DFT results

r2SCAN+rVV10 run on initially bare Si0.5Ge0.5(100), with buckled dimers (p(2×2)), after adsorbing 3.3 Br per nm², removal of one surface atom as GeBr4(g), surface area of 1.23 nm² per cell (remark: not checked against measurements; an upper bound; one random arrangement of the alloy) finished: removal energy at the easiest site found, with any ligands taken from the surface = 6.62 eV
rev-vdW-DF2//r2SCAN+rVV10 run on surface-fluorinated α-Al2O3(0001) having 15.3 bridge-bonded F/nm² and then taking up 4.4 HF/nm², removal of one surface atom as H2O(g), surface area of 1.37 nm² per cell (remark: not checked against measurements; a rebuilt layer, which a real surface needn't reach; an upper bound) finished: removal energy at the easiest site found, with any ligands taken from the surface = 1.20 eV
r2SCAN+rVV10 run on F-covered diamond(100) at 15.8 F atoms/nm², starting from the clean (2×1) symmetric-dimer surface, removal of one surface atom as CF(g), surface area of 1.01 nm² per cell (remark: not checked against measurements; an upper bound; r2SCAN+rVV10's magnetism here may be an artefact) finished: removal energy at the easiest site found, with any ligands taken from the surface = 8.60 eV
r2SCAN+rVV10 run on initially bare bixbyite Y2O3(111) surface at an adsorbed HF coverage of 3.1 nm⁻², removal of one surface atom as H2O(g), surface area of 1.94 nm² per cell (remark: not checked against measurements; an upper bound) finished: removal energy at the easiest site found, with any ligands taken from the surface = 1.75 eV
RPBE//r2SCAN+rVV10 run on initially clean wurtzite ZnO(10-10) surface after adsorption of 3.0 HCl molecules per nm², removal of one surface atom as ZnCl2(g), surface area of 1.34 nm² per cell (remark: not checked against measurements; an upper bound) finished: removal energy at the easiest site found, with any ligands taken from the surface = 1.99 eV
RPBE//r2SCAN+rVV10 run on O/W(110) with 14.2 O atoms nm⁻² adsorbed on the originally clean surface, removal of one surface atom as WO2(g), surface area of 0.85 nm² per cell (remark: not checked against measurements; an upper bound) finished: removal energy at the easiest site found, with any ligands taken from the surface = 7.38 eV
r2SCAN+rVV10 run on AlN(10-10), with one NH2 on each top Al and one H on each top N, after adsorbing 4.3 HF per nm², removal of one surface atom as AlF3(g), surface area of 0.93 nm² per cell (remark: not checked against measurements; an upper bound) finished: removal energy at the easiest site found, with any ligands taken from the surface = 8.58 eV
RPBE//r2SCAN+rVV10 run on Cl/Cu(110) with 8.4 Cl atoms nm⁻² adsorbed on the originally clean surface, removal of one surface atom as Cu(g), surface area of 0.72 nm² per cell (remark: not checked against measurements; an upper bound) finished: removal energy at the easiest site found, with any ligands taken from the surface = 3.10 eV
HSE06//r2SCAN+rVV10 run on reorganized amorphous InGaZnO4 surface with OH termination after HF adsorption to a coverage of 3.4 nm⁻², removal of one surface atom as H2O(g), surface area of 1.16 nm² per cell (remark: not checked against measurements; a rebuilt layer, which a real surface needn't reach; an upper bound; one patch of a glass that a learned potential made) finished: removal energy at the easiest site found, with any ligands taken from the surface = 1.07 eV
RPBE//r2SCAN+rVV10 run on restructured bare (001) surface of monoclinic HfO2 following uptake of 5.7 HBr per nm², removal of one surface atom as HfBr4(g), surface area of 1.05 nm² per cell (remark: not checked against measurements; a rebuilt layer, which a real surface needn't reach; an upper bound) finished: removal energy at the easiest site found, with any ligands taken from the surface = 1.02 eV
r2SCAN+rVV10 run on silicon (110) surface, fully hydrogen-terminated with one H per top Si atom, after adsorbing 1.6 HF per nm², removal of one surface atom as SiHF2(g), surface area of 1.25 nm² per cell (remark: not checked against measurements; a rebuilt layer, which a real surface needn't reach; an upper bound) finished: removal energy at the easiest site found, with any ligands taken from the surface = 2.97 eV
rev-vdW-DF2//r2SCAN+rVV10 run on bare NiAl(110) following fluorine adsorption, 4.3 × 10¹⁴ cm⁻² F added, removal of one surface atom as AlF3(g), surface area of 0.92 nm² per cell (remark: not checked against measurements; a rebuilt layer, which a real surface needn't reach; an upper bound) finished: removal energy at the easiest site found, with any ligands taken from the surface = 2.39 eV